{"compound": "Fe2Ca2N3", "space_group": "C2/m", "method": "Boltzmann equation in r2SCAN", "share of the lattice thermal conductivity that is tunnelling between modes at 300 K by the Boltzmann equation in r2SCAN [%]": 3.35}
{"compound": "CuGeO3", "space_group": "R-3", "method": "r2SCAN+U", "bulk modulus [GPa]": 74, "observed": "CuGeO3 (Pmma): bulk modulus = 40 GPa"}
{"compound": "GaGd3O", "space_group": "Pm-3m", "method": "r2SCAN meta-GGA", "net moment [μB/atom]": 0.0}
{"compound": "In10CaO16", "space_group": "R3m", "method": "DD-r2SCANH with spin-orbit coupling", "computed band gap [eV]": 3.3}